Computed values

We ran r2SCAN+rVV10 on the band of the Si-O stretch of OH bonded to Hf and Si (one mode per cell) at the reacting site before the step O-HfCl(OH)2* + H2O → O-Hf(OH)3* + HCl (earlier: HfCl4 binds at O-H and loses Cl as HCl, then H2O replaces the grafted group's Cl with OH, releasing HCl (twice)) on α-cristobalite SiO2(101) surface with 4.9 single silanol groups per nm² (A_cell = 1.6 nm²) (remark: such values missed their lab check in r2SCAN+rVV10) and found that its vibrational frequency in the harmonic approximation is 840 cm^-1 and its harmonic freq. (deuterated, H → D) is 855 cm^-1.
We ran HSE06-D3(BJ)//r2SCAN+rVV10 on the etch step (*Ge)2GeCl2 + H2O(g) → (*Ge)GeCl2(OH) + *GeH (H2O breaking the Ge-Ge back bond; once the site has reacted with 1 Cl2) on Ge(100)-(2×1), with one Cl on each dimer atom (1.28 nm² cell) (remark: r2SCAN+rVV10 missed its lab check on barriers; a higher saddle may lie on the way; includes the strain of a crowded layer; the saddle covers only a later part of the step) and found that its activation energy Ea with respect to the adsorbed reactant state is 0.69 eV, its E(TS) − E(separated reactants) is 0.32 eV and its effective activation energy Ea,eff (greatest rise from any state to any later state) is 0.69 eV.
We ran harmonic transition-state theory on optB88-vdW//rev-vdW-DF2 on the reaction C2H2* → 2 CH* on Ru/Si-terminated CsCl-type RuSi(110) precovered with 14.4 Si per nm² (lateral cell area: 0.97 nm²) (remark: the same calculation in rev-vdW-DF2 missed its lab check on clean surfaces' barriers; the surface itself rearranges; an adsorbed state may be short-lived; the barrier may be too high, as the path starts above the reactants' lowest state) and found that its log10 of the forward rate coefficient in s⁻¹ at 200 °C is -7.4, its log10 of the forward rate coefficient in s⁻¹ at 300 °C is -3.7, its log10 of the forward rate coefficient in s⁻¹ at 400 °C is -1.1 and its 300 °C reverse rate constant per site at unit coverages, log10(k/s⁻¹) is -15.4.
We ran HSE06 on oxygen substituting for nitrogen next to a boron monovacancy (ON–VB) in h-BN (P6_3/mmc) (at the measured lattice, charge 0, spin 1, about C2v symmetry, nucleus: B with 3 N at 1.44 to 1.45 Å, 3.7 Å from the atom with the most spin, mean of 2 alike, the lower in isotropic coupling's size of 2 such) (remark: in a test radical the isotropic part was over 25% off the all-electron value) and found that its A(¹¹B) principal value (smallest in magnitude) is 3.74 MHz, its intermediate-magnitude principal value of A(¹¹B) is 3.90 MHz, its principal ¹¹B hyperfine coupling constant with the largest absolute value is 6.08 MHz and its core contribution to A_iso(¹¹B) is -0.30 MHz.
We ran LAK on r2SCAN geometries on an O atom (bonded to 1 In, 1 Ga and 1 Zn; 2.71 Å from the defect) at interstitial H (charge -1; as H on metal; nearest metals Ga at 1.6 Å, Zn at 1.9 Å, Zn at 3.1 Å, In at 3.2 Å and In at 3.3 Å) in amorphous In-Ga-Zn oxide (In:Ga:Zn = 2:1:3) (remark: such values missed their lab check; a learned potential made the glass; usually not the lowest form at this charge; includes a lasting rearrangement of the glass) and found that its NQCC C_Q for ¹⁷O is 2.93 MHz.
When an O atom (neighbours Zn at 1.86 Å (which has 2 O), Zn at 1.94 Å (4 O), In at 2.06 Å (5 O); 3.39 Å from the defect) at an O vacancy holding one H (charge -1; as H on metal; the missing O was bonded to 1 In and 3 Zn; nearest metals Zn at 1.7 Å, Zn at 1.9 Å, Zn at 2.0 Å, In at 2.4 Å and Zn at 3.6 Å) in a-InGaZnO (In:Ga:Zn = 1:1:4) is calculated with LAK on r2SCAN geometries (remark: such values missed their lab check; a learned potential made the glass; it may ionize in a larger cell; metals trap two of the electrons, and in HSE06 such forms are almost never as stable as charge +1; includes a lasting rearrangement of the glass), the NQCC C_Q for ¹⁷O is 3.92 MHz and the electric-field-gradient (EFG) asymmetry η is 0.76.
We ran r2SCAN+rVV10 on polar orthorhombic (Pca21) Hf0.5Zr0.5O2 with La on 6.25% of the cation sites and H on 3.12% of the anion sites (stress-free, one quasi-random Hf15Zr15La2O62H2 cell, uniform polarization reversal with the polar and spacer layers swapping roles) (remark: not checked against measurements) and found that its energy of the switched state relative to the initial state, with the dopant sites unchanged is 34.8 meV per formula unit and its ½ΔP on switching, c-axis component is 50.2 μC/cm2.
We ran r2SCAN+rVV10 on one triplet O2 molecule in glassy Nb2O5 (at one cell's bottleneck, in a ring of 8 Nb and 8 O atoms, centred 1.94 Å from the nearest atom of the undisturbed glass, closest contact O to O 2.37 Å, at the transition state) (remark: a learned potential made the glass; bonds of the glass change; the search can miss sites where the gas takes an electron or reacts; a lower path may be missing) and found that its net charge of the molecule from Bader analysis is -0.04 e, its on-molecule spin as a fraction of the free-molecule spin (S/S_free) is 0.98, its bond length of the molecule is 1.225 Å, its displacement of the most displaced atom of the amorphous host is 1.31 Å, its strain energy E_strain of the host glass is 1.36 eV and its residual deformation energy of the host after guest removal is 0.30 eV.
When a C atom (in a molecule with no bond to the surface; bonded to 3 H and C) of intact adsorbed BuNH2 on hydroxylated α-Al2O3(0001) slab carrying 15.3 bridging OH groups per square nanometer of surface (0.73 nm⁻² coverage) is calculated with r2SCAN ΔSCF on r2SCAN+rVV10 geometries, the binding energy Eb of the carbon 1s level with respect to the vacuum level of the surface without adsorbates (calibrated to one measured line) is 289.72 eV.
When Ge on La's site in hexagonal La2O3 (P-3m1) (charge -2, spin 1/2, about C1 symmetry) is calculated with HSE06 (remark: this charge is never the stable one), the summed spin population Σρ(Ge) is 0.50 electrons, the summed spin population Σρ(La) is 0.15 electrons and the summed spin population Σρ(O) is 0.35 electrons.
We ran B2GP-PLYP-D3(BJ)//ωB97X-D3(BJ) on the gas-phase dissociative ionization e⁻ + PdCl2(tmeda) → PdCl2 + tmeda⁺ + 2 e⁻ (tmeda: tetramethylethylenediamine) (remark: not checked against measurements) and found that its thermochemical threshold at 0 K is 10.55 eV.
When interstitial vanadium diffusion in Mo2C (Pbcn) (setting with a shortest and b longest) is calculated with RPBE on r2SCAN geometries (remark: not checked against measurements), the diffusion barrier along [001] is 0.93 eV, the migration barrier in all three dimensions is 1.48 eV and the solution energy at the highest saddle point, relative to bulk V is 4.97 eV.